Simulation summary

1. SmPd2Al3 [P6/mmm]: MS2 formation energy -0.85 eV/atom